DFT results

Ir2CoNi (C2/m) / DFT (r2SCAN) / net magnetic moment 0.93 μB per atom
Fe2IrAl3 (P4/mmm) / DFT (r2SCAN) / net magnetic moment 0.21 μB per atom
PbCoTi$_{2}$ (F-43m), at the lattice parameters of Ti$_{2}$CoAl / DFT (r2SCAN) / net magnetic moment 0.75 μB per atom
TaFeF$_{6}$ (Fm-3m), +2% uniaxial deformation along [001], cell otherwise fixed / DFT (r2SCAN) / net magnetic moment 0.38 μB per atom
RbFeIrAs2 (I-4m2) / DFT-PBEsol / net magnetic moment 0.07 μB per atom
Cu$_{3}$V (Pm-3m) / TM / net magnetic moment 0.76 μB per atom
TiWNbO$_{9}$ (P3m1) / DFT (r2SCAN) (remark: doubtful) / net magnetic moment 0.25 μB per atom
VYOSe$_{2}$ (C2/m), P = 5 GPa / r²SCAN+D3(BJ) / net magnetic moment 0.40 μB per atom